Compound, Symmetry, Case, Functional, Remark, Result
ScTaO4 (scandium tantalate), P-4m2, -, WC, doubtful: it includes the strain energy of another functional's geometry, enthalpy of formation -3.3 eV/atom
SnMn2O5, Cmcm, -, r²SCAN, -, max. atomic spin moment ms 3.710 μB
Ti3NbC4, R-3m, -, MACE-MPA-0 (machine-learned potential), -, lowest ω_opt(Γ) (< 0 if imaginary) 146.6 1/cm
Ga3Al3As2PSb3, P31m, P31m order with 33% unlike pairs, PET-OMat-S+D3(BJ) (machine-learned potential), -, enthalpy of formation -0.2 eV/atom